We ran RPBE//r2SCAN+rVV10 on the ligand transfer F* + SiBr4 → Br* + SiFBr3, which hands Br to a top Hf atom (originally bonded to 6 F) on HfF4(100) slab (cell area 1.52 nm²) (remark: not checked against measurements) and found that its energy of the most strongly bound state found (relative to the separated reactants) is 0.63 eV.